{"compound": "Ti2Mo3Si4", "space_group": "P21/c", "system": "Bi substituting for Si (next to 4 Mo, 1 Si and 4 Ti), 1 in 16", "method": "r²SCAN", "lattice constant a [Å]": 6.653, "lattice constant b [Å]": 6.682, "lattice constant c [Å]": 6.479, "mean distance from the doped site to its 9 nearest neighbours [Å]": 2.819, "change in volume per atom [%]": 2.747}